PBEsol predicts that a 2D sheet of VS2 (vanadium disulfide) (-1.2% biaxial strain in its plane) has a theoretical E_g of 0.0 eV.
PBE predicts that wurtzite beryllium telluride has an E_f of -0.4 eV per atom.
PBE gives GeSi6Sn (Cm, No. 8) (Cm order with 50% unlike pairs) a mass density of 3.311 g/cm3, an average nearest-neighbor distance of 2.413 Å, an a of 13.87 Å, a unit-cell parameter b of 7.990 Å, a c of 9.770 Å and a conventional unit-cell parameter β of 90.16 degrees.
LDA gives InN5Sc4 (Immm, No. 71) (-1.6% biaxial strain in the (010) plane) a strain energy per atom of 8.681 meV atom⁻¹ and an average of the two in-plane principal stresses (tension taken as positive) of -8.016 GPa.
HSE06 gives BiLi2NbO6 (R-3, No. 148) (at 2 GPa) a theoretical E_g of 2.7 eV.
rev-vdW-DF2 predicts that HfTe2 (P-3m1) has a wavenumber of the lowest-lying optical phonon at the Brillouin zone centre (negative if imaginary) of 91.26 1/cm.
PBEsol gives half-Heusler AuScSn an a of 6.419 Å, a mass density of 9.056 g/cm3 and an average nearest-neighbor distance of 2.780 Å. Experimentally, AuScSn (F-43m) has a = 6.419 Å (MgAgAs type).
HSE06@PBE gives Li2TaSbO6 (R3) (+4.5% shear strain between [0001] and [11-20]) a theoretical minimum direct energy gap of 5.208 eV.
SevenNet-l3i5 (machine-learned potential) gives Cd4SSeTe2 (P4/mmm, No. 123) (remark: without LO-TO splitting) a highest phonon wavenumber at q = 0 (without LO–TO splitting) of 186 1/cm.
PBEsol gives MgPtScSi (P63mc, No. 186) a V/N of 17 Å3/atom.
LDA gives Co3FeNi3Pd (P-4m2, No. 115) (-1.2% uniaxial strain along [001]) a net magnetization of 1.2 Bohr magnetons per atom.
HSE06@PBE gives KGeI3 (Pm-3m) a theoretical E_g of 0.7 eV.